When Fe_Si in MgCa₂BaSi₂O₈ in #147 (site fraction 1/6) is calculated with r2SCAN+rVV10 (remark: doubtful: it includes the strain energy of another functional's geometry), the substitution energy is 6.45 eV.
We ran SOGGA11 on Ga₄PdSr in #63 and found that its formation energy is -0.48 eV per atom.
When Rh in #225 is calculated with AM05, the density of states within about 0.4 eV of the Fermi level is 1.422 states/eV per atom.
When AlInS₂ in #12 is calculated with DFT (PBEsol), the density of states within about 0.2 eV of the Fermi level is 0.060 states/eV per atom, the shear modulus (Hill average) is 17.77 GPa, the Young's modulus (Hill average) is 44.00 GPa, the Poisson's ratio (Hill average) is 0.238, the longitudinal speed of sound in a polycrystal is 3.861 km/s and the transverse speed of sound in a polycrystal is 2.264 km/s.
We ran DFT (r2SCAN) on GaIn₃AsPSb₂ in #38 and found that its formation energy is -0.25 eV per atom.
When Np4S3O in Pm-3m is calculated with SevenNet-l3i5 (machine-learned potential), the elastic Debye temperature is 232.4 K.
We ran DFT (r2SCAN) on Ba₅SeS₃Te in #8 and found that its volume is 36.0 Å³ per atom.
We ran DFT (r2SCAN) on Ba2DySbO6 in Fm-3m and found that its largest spin moment on one atom is 4.823 μB.
We ran DFT (r2SCAN) on Rb₄AsI in #12 and found that its volume is 52.2 Å³ per atom.
We ran DFT (r2SCAN) on BiIn₃Te₄ in #139 and found that its density of states within about 0.4 eV of the Fermi level is 0.451 states/eV per atom.
We ran DFT (r2SCAN) on Rb substituting for Cs in CsAuNH3 in C2/c (1 in 8) and found that its lattice constant a is 7.600 Å, its lattice constant b is 6.975 Å, its lattice constant c is 16.55 Å, its mean distance from the doped site to its 14 nearest neighbours is 3.359 Å and its change in volume per atom is -1.140 %.
When the (100) surface of LaRuNAs in P4/nmm (6.1 Å film) is calculated with DFT (PBEsol), the surface energy is 1.52 J/m².
We ran hybrid DFT (HSE06) on Zn substituting for In in delafossite AgInO2 in R-3m (1 in 7) (remark: doubtful) and found that its net spin moment of the cell is 0.996 μB.
When the (10-10) surface of Ca2Cu3Zn in P63/mmc (4.6 Å film) is calculated with DFT (r2SCAN), the work function is 2.57 eV.
When the (100) surface of ScNbO4 in C2/m (12.3 Å film) is calculated with DFT (r2SCAN), the electron affinity is 4.39 eV.
We ran DFT (r2SCAN) on the (001) surface of V8Mo4Cr in C2/m (9.1 Å film) and found that its mean distance to the nearest neighbour is 2.448 Å, its distance between the film's outermost nuclei is 8.118 Å and its shortest distance between two atoms is 2.305 Å.